Formula; Symmetry; System; Theory; Remark; Result
InAlP2; P-4m2; +1.6% biaxial strain in the (001) plane, other dimensions held; PET-MAD-S 1.6 (machine-learned potential); -; lowest zone-center optical phonon frequency (negative if imaginary) 107.8 1/cm
orthorhombic SiSe2; -; +1.5% biaxial strain in the (100) plane; PET-OMat-S+D3(BJ) (machine-learned potential); -; lowest zone-center optical phonon frequency (negative if imaginary) 35.65 1/cm
Ti3Co3GeSi2; P-62m; -; PET-OMat-S (machine-learned potential); -; V/N 13.3 Å³ per atom
Sb2Te3; -; 2D form; PBE+D3; -; EA 4.30 eV
K3FeTi7O17; Cm; -; PBE+U; -; "lattice parameter along the a axis 15.88 Å; b-axis length 3.840 Å; lattice parameter c 12.17 Å; conventional unit cell angle β 95.80 deg"
SrAl2TiO6; P4/mmm; -; PBEsol; -; "ρ 4.834 g/cm^3; avg. NN distance rNN 1.960 Å; lattice parameter along the a axis 3.662 Å; lattice parameter c 7.311 Å; Sr-site bond length averaged over the 12 nearest neighbours 2.712 Å"
Li2SnF6; P-31m; +1% uniaxial strain along [11-20], other dimensions held; PBE; -; "strain-induced change in total energy 0.287 meV/atom; uniaxial stress σ (positive in tension) 0.877 GPa"
NbMo; Cmmm; -; r²SCAN; -; "N(EF) 0.585 states/eV per atom; mean Fermi velocity ⟨vF⟩ 8.134 10⁵ m/s; VRH shear modulus G 70.38 GPa; Young's modulus (Voigt–Reuss–Hill average) 191.2 GPa; polycrystalline Poisson's ratio ν (Hill average) 0.358; longitudinal sound speed in the polycrystalline material 5.812 km s⁻¹"
KLaSn2O6; I-42m; -; PBE; -; electron effective mass m* 0.31 m_0
In3Al2GaSe6; -; sheet; LDA; doubtful; IP 6.37 eV
Ta4VC5; R-3m; +1% biaxial strain in the (0001) plane; PET-OMat-S (machine-learned potential); -; "strain-induced change in total energy 3.567 meV/atom; ⟨σ∥⟩ (tension positive) 5.253 GPa"
Mg3Be3Zn2S8; C2/m; at 4 GPa; PBE; -; reciprocal of the direction-averaged inverse hole effective mass 0.585 m_0